Computed values

We ran r2SCAN meta-GGA on B-decorated Σ5 (210)[001] symmetric tilt GB in face-centred cubic Cu (segregant areal density 1.17 nm^-2) (remark: this method missed its lab check) and found that its impurity segregation energy at its preferred segregation site, relative to its preferred site in bulk copper (negative if bound) is -1.61 eV.